Calculated properties

[r2SCAN meta-GGA] Ag4CdGe2S7 in Cc, Ni atom occupying an Ag lattice site (site 4 of 4), 1 out of 8: lattice constant a = 17.52 Å, lattice constant b = 6.781 Å, lattice constant c = 10.45 Å, mean distance from the doped site to its 4 nearest neighbours = 2.291 Å, change in volume per atom = -2.429 %
[r2SCAN meta-GGA] Ag2SnTiS4 in Pmn21: lattice constant a = 9.055 Å, lattice constant b = 6.610 Å, lattice constant c = 6.393 Å
[r2SCAN meta-GGA] As2HgSn in I-42d: lattice constant a = 6.161 Å, lattice constant c = 12.03 Å
[r2SCAN meta-GGA] C6Nb2Ta3Ti in P1: lattice constant a = 3.147 Å, lattice constant b = 5.447 Å, lattice constant c = 8.323 Å
[r2SCAN meta-GGA] La3AgSnS7 in P63, Br substituting for S (site 3 of 3), 1 in 28: lattice constant a = 10.43 Å, lattice constant c = 6.185 Å, mean distance from the doped site to its nearest neighbour = 2.687 Å, change in volume per atom = 1.172 %
[DFT (PBEsol)] AgAl2Co in I-4m2, Ni atom occupying a Co lattice site, 1 out of 9: lattice constant a = 3.662 Å, lattice constant c = 8.123 Å, mean distance from the doped site to its 12 nearest neighbours = 2.700 Å, change in volume per atom = 0.157 %
[r2SCAN meta-GGA] BiO2Y2 in I4/mmm, Ge atom occupying a Bi lattice site, 1 out of 5: lattice constant a = 3.842 Å, lattice constant c = 13.54 Å, mean distance from the doped site to its 20 nearest neighbours = 3.725 Å, change in volume per atom = -1.018 %
[HSE06 hybrid DFT] barium indate (Ba2In2O5) in C2/m: lattice constant a = 11.88 Å, lattice constant b = 4.311 Å, lattice constant c = 6.371 Å, density = 6.266 g/cm³, mean distance to the nearest neighbour = 2.194 Å, β of the conventional cell = 108.3 °
[r2SCAN meta-GGA] Ge3Ru4V in I4/mmm: lattice constant a = 4.239 Å, lattice constant c = 12.05 Å, density = 10.33 g/cm³, mean distance to the nearest neighbour = 2.578 Å, shortest distance between two atoms = 2.569 Å
[r2SCAN meta-GGA] Al2As3Ga3Sb2 in Imm2: lattice constant a = 4.151 Å, lattice constant b = 4.152 Å, lattice constant c = 29.24 Å
[r2SCAN meta-GGA] Ag2Cu3Pt in Cm: lattice constant a = 4.726 Å, lattice constant b = 2.728 Å, lattice constant c = 13.30 Å
[r2SCAN meta-GGA] Ca2Mg3Y in P4/mmm, In atom occupying a Mg lattice site (14-fold site), 1 out of 12: lattice constant a = 3.855 Å, lattice constant c = 12.02 Å, mean distance from the doped site to its 14 nearest neighbours = 3.571 Å, change in volume per atom = -1.026 %
[r2SCAN meta-GGA] NbRh in Pmma, Cu atom occupying a Rh lattice site (site 1 of 2), 1 out of 12: lattice constant a = 13.68 Å, lattice constant b = 2.833 Å, lattice constant c = 4.824 Å, mean distance from the doped site to its 12 nearest neighbours = 2.797 Å, change in volume per atom = -0.458 %
[r2SCAN meta-GGA] Hf2O8TiZr in I-4: lattice constant a = 5.023 Å, lattice constant c = 10.42 Å
[r2SCAN meta-GGA] dinickel germanide (Ni2Ge) in P63/mmc, Cd atom occupying a Ge lattice site, 1 out of 12: lattice constant a = 4.004 Å, lattice constant c = 5.042 Å, mean distance from the doped site to its 11 nearest neighbours = 2.608 Å, change in volume per atom = 1.379 %
[r2SCAN meta-GGA] CsNbO8P2 in C2/m, F atom occupying an O lattice site (site 1 of 3), 1 out of 24: lattice constant a = 8.779 Å, lattice constant b = 5.293 Å, lattice constant c = 8.837 Å, mean distance from the doped site to its nearest neighbour = 1.641 Å, change in volume per atom = 0.773 %